DFT results

Calculations on Zn5SeS4 (space group I-4m2, #119) with r2SCAN yield a D_calc of 4.40 g/cm^3, a signed distance to the hull of all other phases (positive above) of 6 meV atom⁻¹ and an energy of cohesion of 3.12 eV per atom.
Calculations on Zn7Ta8VO28 (space group P1, #1) with r2SCAN yield a D_calc of 7.28 g/cm^3, a signed distance to the hull of all other phases (positive above) of 30 meV atom⁻¹ and an energy of cohesion of 6.19 eV per atom.
With r2SCAN, we obtain for Cu2ZrTe3 (space group C2/m, #12) a D_calc of 6.54 g/cm^3, a signed distance to the hull of all other phases (positive above) of -39 meV atom⁻¹ and an energy of cohesion of 3.99 eV per atom.
Calculations on La5As4Te (space group Immm, #71) with r2SCAN+rVV10 yield a D_calc of 6.16 g/cm^3, a signed distance to the hull of all other phases (positive above) of 10 meV atom⁻¹, an energy of cohesion of 5.45 eV per atom and a density of states at the Fermi energy of 0.23 per eV per atom.
With r2SCAN+rVV10, we obtain for CaIn2S4 (space group Pnma, #62) a D_calc of 4.41 g/cm^3, a signed distance to the hull of all other phases (positive above) of -4 meV atom⁻¹ and an energy of cohesion of 4.10 eV per atom. As measured, CaIn2S4 (spinel, Fd-3m) has a density of 4.1 g/cm³.
Calculations on Ti2VRh5 (space group Pbam) with r2SCAN yield a D_calc of 9.75 g/cm^3, a signed distance to the hull of all other phases (positive above) of -8 meV atom⁻¹, an energy of cohesion of 5.85 eV per atom and a density of states at the Fermi energy of 0.53 per eV per atom.
With r2SCAN+rVV10, we obtain for Ti5Pd (space group P4/mmm) a D_calc of 5.80 g/cm^3, a signed distance to the hull of all other phases (positive above) of 55 meV atom⁻¹, an energy of cohesion of 5.01 eV per atom and a density of states at the Fermi energy of 1.16 per eV per atom.
Calculations on Zr2WSi2 (space group P4/mbm, #127) with r2SCAN yield a D_calc of 8.24 g/cm^3, a signed distance to the hull of all other phases (positive above) of 27 meV atom⁻¹, an energy of cohesion of 6.51 eV per atom and a density of states at the Fermi energy of 0.28 per eV per atom.
Calculations on Zr5MoN6 (space group C2/m) with r2SCAN yield a D_calc of 7.51 g/cm^3, a signed distance to the hull of all other phases (positive above) of 65 meV atom⁻¹, an energy of cohesion of 6.90 eV per atom and a density of states at the Fermi energy of 0.40 per eV per atom.
With r2SCAN, we obtain for TcAl2 (space group Cmcm, #63) a D_calc of 5.88 g/cm^3, an energy of cohesion of 5.00 eV per atom and a density of states at the Fermi energy of 0.115 per eV per atom.
Calculations on MnRh6In5 (space group Cmmm, #65) with r2SCAN yield a D_calc of 10.74 g/cm^3, a signed distance to the hull of all other phases (positive above) of -4 meV atom⁻¹, an energy of cohesion of 4.52 eV per atom and a density of states at the Fermi energy of 0.19 per eV per atom.
Calculations on Ti32C24N8S (space group Cm) (no spin) with r2SCAN yield a D_calc of 4.99 g/cm^3, an energy of cohesion of 6.92 eV per atom and a density of states at the Fermi energy of 0.264 per eV per atom.
Calculations on Ba5Si8O21 (space group C2/c, #15) with r2SCAN yield a D_calc of 3.88 g/cm^3, a signed distance to the hull of all other phases (positive above) of 4 meV atom⁻¹ and an energy of cohesion of 6.34 eV per atom. Experiment gives Ba5Si8O21 (C2/c) a density of 3.93 g/cm³ (Eu-doped).
Calculations on HgTe (space group F-43m) with r2SCAN+rVV10 yield a D_calc of 7.84 g/cm^3, a signed distance to the hull of all other phases (positive above) of -157 meV atom⁻¹, an energy of cohesion of 1.78 eV per atom and a density of states at the Fermi energy of 0.00 per eV per atom. In the lab, it shows a density of 8.079 g/cm³ (single crystal, 290 K) and a cohesive energy of 295 kJ/mol, or 1.53 eV per atom (heats of formation).
Calculations on AgZn2InPo4 (space group I-42m, #121) with r2SCAN yield a D_calc of 7.16 g/cm^3, a signed distance to the hull of all other phases (positive above) of 18 meV atom⁻¹ and an energy of cohesion of 2.36 eV per atom.
With r2SCAN, we obtain for Mg3MnNi2 (space group Fd-3m) a D_calc of 4.33 g/cm^3, a signed distance to the hull of all other phases (positive above) of -11 meV atom⁻¹, an energy of cohesion of 3.11 eV per atom and a density of states at the Fermi energy of 0.55 per eV per atom.